Simulation summary

Task: estimate the rev-vdW-DF2//r²SCAN+rVV10 result for the reaction N-H* + Mn(EtCp)2 → N-Mn(EtCp)* + EtCpH (Mn(EtCp)2 = bis(ethylcyclopentadienyl)manganese) on a-Si₃N₄ with an areal density of 4.3 per nm² for NH₂ and 4.3 per nm² for NH (cell footprint 1.16 nm²) (remark: not checked against measurements; its edge-sharing tetrahedra may be unusually reactive; one patch of a glass that a learned potential made; the slab has a lower form).
Answer: reaction energy for desorption of the gaseous product 0.73 eV

Q: What does transition-state theory on r²SCAN+rVV10 give for the reaction O-H* + HfCp(OMe)3 → O-Hf(OMe)3* + CpH (HfCp(OMe)3 = (cyclopentadienyl)trimethoxohafnium) at a full inhibitor layer of butanethiol (bound by BuSH + OH* → C4H9S* + H2O; 3.3 per nm²) on amorphous HfO₂ film surface with an areal OH density of 6.7/nm² (1.19 nm² slab cell, gas phase at 10 Pa) (remark: not checked against measurements; one patch of a glass that a learned potential made; with estimated vibrations)?
A: The log10 of the frequency factor for reaction of the adsorbed molecule in s⁻¹ at 250 °C is 7.3 and the log10 of the first-order rate constant for reaction of the adsorbed species, in s⁻¹, at 250 °C is -6.1.

Q: What does r²SCAN+rVV10 give for the reaction MoF6 → MoF5* + F* on TiN(111) slab with NH groups filling all the positions that would continue the N sublattice (cell footprint 0.93 nm²) (remark: this method missed its lab check on barriers; a structure isn't fully relaxed)?
A: The ETS relative to the separated reactants is -0.98 eV.

Task: estimate the r²SCAN+rVV10 result for (cyclopentadienyl)tris(dimethylamido)hafnium adsorbed on a full inhibitor layer of aniline (bound by aniline → C6H6N* + ½ H2; 2.7 per nm²), less one molecule per cell, on bare W(110) surface (cell footprint 1.48 nm²) (remark: not checked against measurements; its electronic state is in doubt).
Answer: adsorption energy for molecular (undissociated) adsorption, negative if favorable -1.18 eV

Q: What does transition-state theory on r²SCAN+rVV10 give for the reaction Si(OH)(OtBu)3 → Si(OtBu)3* + OH* (Si(OH)(OtBu)3 = tris(tert-butoxy)(hydroxy)silane) at a full inhibitor layer of butanethiol (bound by BuSH → C4H9S* + ½ H2; 5.9 per nm²) on bare Mo(110) surface (1.54 nm² slab cell, gas phase at 10 Pa) (remark: not checked against measurements; a structure isn't fully relaxed; a surface atom is drawn up, over an unknown barrier; from a constrained structure, not a true saddle; with estimated vibrations)?
A: The log10 of the frequency factor for reaction of the adsorbed molecule in s⁻¹ at 250 °C is 12.2 and the log10 of the first-order rate constant for reaction of the adsorbed species, in s⁻¹, at 250 °C is -78.4.

Q: What does transition-state theory on optB88-vdW//r²SCAN+rVV10 give for the reaction MoO2Br* + H2 → MoHOBr(OH)* on amorphous Al₂O₃ with 7.2 OH per square nanometre, following O-H* + MoO₂Br₂ → O-MoO₂Br* + HBr (1.11 nm² slab cell, gas phase at 10 Pa) (remark: not checked against measurements; one patch of a glass that a learned potential made; the product can fall back, so it assumes a further step that takes 1 s; the slab has a lower form; with estimated vibrations)?
A: The log10 of the site-normalized net reaction rate in s⁻¹ at 150 °C, with competing channels neglected is -17.9, the log10 of the site-normalized net reaction rate in s⁻¹ at 250 °C, with competing channels neglected is -16.5, the log10 of the site-normalized net reaction rate in s⁻¹ at 350 °C, with competing channels neglected is -15.6 and the log10 of the site-normalized net reaction rate in s⁻¹ at 450 °C, with competing channels neglected is -15.1.

Task: estimate the transition-state theory on r²SCAN+rVV10 result for bis(ethylcyclopentadienyl)ruthenium adsorbed on a full inhibitor layer of imidazole (bound by imidazole → C3H3N2* + ½ H2; 6.1 per nm²) on bare Cu(111) surface (1.48 nm² slab cell, gas phase at 10 Pa) (remark: not checked against measurements; with estimated vibrations).
Answer: log10 of the equilibrium fractional coverage by the intact molecule at 250 °C, ignoring reactions -8.6

Task: estimate the transition-state theory on rev-vdW-DF2//r²SCAN+rVV10 result for the reaction O-H* + Ir(MeCp)(chd) → O-Ir(chd)* + MeCpH (Ir(MeCp)(chd) = (1,3-cyclohexadiene)(methylcyclopentadienyl)iridium) at a full inhibitor layer of (dimethylamino)trimethylsilane (bound by SiMe3(NMe2) + H* → SiC3H9* + C2H7N; 2.8 per nm²) on amorphous SiO₂ film surface with an areal OH density of 4.1/nm² (1.45 nm² slab cell, gas phase at 10 Pa) (remark: not checked against measurements; from a constrained structure, not a true saddle; one patch of a glass that a learned potential made; the slab has a lower form; with estimated vibrations).
Answer: Arrhenius activation energy of the surface reaction starting from the adsorbed state at 250 °C 3.98 eV, log10 of the first-order rate constant for reaction of the adsorbed species, in s⁻¹, at 250 °C -24.9 and lg of the reactive collision probability at the surface at 250 °C -39.1

Q: What does transition-state theory on optB88-vdW//r²SCAN+rVV10 give for the reaction AlHMe2 → AlHMe* + Me* (AlHMe2 = hydridodimethylaluminium) on bare Ru(0001) surface (1.01 nm² slab cell, gas phase at 10 Pa) (remark: r2SCAN+rVV10 missed its lab check on sticking probabilities; an upper limit; no saddle was found; other bonds change too)?
A: The log10 of the site-normalized net reaction rate in s⁻¹ at 150 °C, with competing channels neglected is 4.5, the log10 of the site-normalized net reaction rate in s⁻¹ at 250 °C, with competing channels neglected is 4.5, the log10 of the site-normalized net reaction rate in s⁻¹ at 350 °C, with competing channels neglected is 4.4 and the log10 of the site-normalized net reaction rate in s⁻¹ at 450 °C, with competing channels neglected is 4.4.

Task: estimate the transition-state theory on r²SCAN+rVV10 result for the reaction O-H* + SiMe2(NMe2)2 → O-SiMe2(NMe2)* + HNMe2 (SiMe2(NMe2)2 = bis(dimethylamino)dimethylsilane) on OH-covered wurtzite CoO(0001) (5.7 bridging OH/nm²) as a model for the native oxide on Co (1.40 nm² slab cell, gas phase at 10 Pa) (remark: this method missed its lab check on sticking probabilities; a lower path may exist; with estimated vibrations).
Answer: decadic logarithm of the reverse reaction rate constant, k in s⁻¹, at 250 °C -3.7 and lg of the reactive collision probability at the surface at 250 °C -8.4

Task: estimate the HSE06-D3(BJ)//r²SCAN+rVV10 result for (tert-butyl)phosphine adsorbed on Cl-terminated Si₀.₅Ge₀.₅(100)-(2×1) (one Cl per dimer atom) (cell footprint 1.22 nm²) (remark: not checked against measurements; a lower, reacted state exists; one random arrangement of the alloy).
Answer: adsorption energy for molecular (undissociated) adsorption, negative if favorable -0.47 eV